Simulation summary

In3SbTe6 in Pm, no. 6 | r2SCAN+D3(BJ) | calculated density 6.410 g/cm³ | mean nearest-neighbour (NN) spacing 2.897 Å | cell length a 7.361 Å | unit cell dimension b 4.267 Å | lattice parameter c 10.51 Å | cell angle beta (conventional cell) 104.8 deg
RhSb3Se3S5 in Cm, no. 8 | r2SCAN+D3(BJ) | calculated density 5.195 g/cm³ | mean nearest-neighbour (NN) spacing 2.512 Å | cell length a 12.55 Å | unit cell dimension b 7.336 Å | lattice parameter c 7.323 Å | cell angle beta (conventional cell) 124.8 deg
RhLa3O7 in Cmcm, no. 63 | GGA-PBEsol | calculated density 6.806 g/cm³ | mean nearest-neighbour (NN) spacing 2.127 Å | cell length a 11.15 Å | unit cell dimension b 7.334 Å | lattice parameter c 7.540 Å | average distance from Rh to its 6 nearest neighbors 1.973 Å
BiSc6Sb3Te2 in C2, no. 5 | r²SCAN | calculated density 5.888 g/cm³ | mean nearest-neighbour (NN) spacing 2.921 Å | cell length a 7.244 Å | unit cell dimension b 12.55 Å | lattice parameter c 7.237 Å | cell angle beta (conventional cell) 109.5 deg
Ba6Zn6Ge3Sn2Si in P-62m, no. 189 | r²SCAN | calculated density 5.431 g/cm³ | mean nearest-neighbour (NN) spacing 2.882 Å | cell length a 7.796 Å | lattice parameter c 9.875 Å | average distance from Sn to its 3 nearest neighbors 2.682 Å | average distance from Si to its 3 nearest neighbors 2.439 Å
AlInGa2PSb3 in Pm | r²SCAN | calculated density 4.984 g/cm³ | mean nearest-neighbour (NN) spacing 2.547 Å | cell length a 7.448 Å | unit cell dimension b 4.294 Å | lattice parameter c 7.485 Å | cell angle beta (conventional cell) 109.5 deg
ZnGePAs in I212121, no. 24 | GGA-PBEsol | calculated density 4.808 g/cm³ | mean nearest-neighbour (NN) spacing 2.374 Å | cell length a 5.518 Å | unit cell dimension b 5.562 Å | lattice parameter c 10.98 Å | average distance from Zn to its 4 nearest neighbors 2.391 Å
Bi6SeS5Te3 in Cm, no. 8 | HSE06+D3 | calculated density 7.038 g/cm³ | mean nearest-neighbour (NN) spacing 2.830 Å | cell length a 7.190 Å | unit cell dimension b 12.45 Å | lattice parameter c 10.17 Å | cell angle beta (conventional cell) 103.6 deg
Cu4VNb in C2/m, no. 12 | r²SCAN | calculated density 8.558 g/cm³ | mean nearest-neighbour (NN) spacing 2.524 Å | average distance from Nb to its 12 nearest neighbors 2.643 Å | average distance from V to its 12 nearest neighbors 2.633 Å
GaInMg4Rh6 in I4/mmm, no. 139 | r²SCAN | calculated density 8.393 g/cm³ | mean nearest-neighbour (NN) spacing 2.666 Å | cell length a 4.380 Å | lattice parameter c 18.55 Å | average distance from In to its 8 nearest neighbors 2.662 Å | average distance from Ga to its 8 nearest neighbors 2.662 Å
Bi2SeSCl2 in Pmc21, no. 26 | r2SCAN+D3(BJ) | calculated density 6.091 g/cm³ | mean nearest-neighbour (NN) spacing 2.762 Å | cell length a 3.997 Å | unit cell dimension b 11.13 Å | lattice parameter c 7.355 Å | average distance from S to its 3 nearest neighbors 2.691 Å
Zr4Si5Ge3 in Cm | r²SCAN | calculated density 5.780 g/cm³ | mean nearest-neighbour (NN) spacing 2.613 Å | cell length a 7.466 Å | unit cell dimension b 7.397 Å | lattice parameter c 7.753 Å | cell angle beta (conventional cell) 103.9 deg